Compound; Space group; Theory; Result
Mn2CoAl3; P4/mmm; DFT (r2SCAN); "largest atomic moment 3.11 μB; magnetisation 0.00 T; size of the spin polarisation at Fermi level 0.0 %; lead of parallel spins over the best other order -16 meV per magnetic atom"
Cs2CrO3S; C2/m, no. 12; DFT (PBE); magnetic moment 0.0 μB/atom
LiFe3O5; P2_1, no. 4; DFT (PBE); formation energy -1.4 eV/atom
GdMoB3; P2_1/m, no. 11; DFT (PBE); "largest atomic moment 6.92 μB; magnetisation 0.00 T; size of the spin polarisation at Fermi level 0.0 %; lead of parallel spins over the best other order -3 meV per magnetic atom"